* amorphous InGaZnO4 of low density (4.75 g/cm³), O atom (bonded to 1 In, 1 Ga and 1 Zn; 2.48 Å from the defect) at an O vacancy holding two H (charge +2; as one H on metal and a hydroxyl; the missing O was bonded to 2 In, 1 Ga and 1 Zn; nearest metals Zn at 2.0 Å, Ga at 2.1 Å, In at 2.6 Å, In at 2.7 Å and Ga at 3.3 Å): LAK on r2SCAN geometries (remark: such values missed their lab check; a learned potential made the glass; the sign means little, as η is near 1) NQCC C_Q for ¹⁷O 4.12 MHz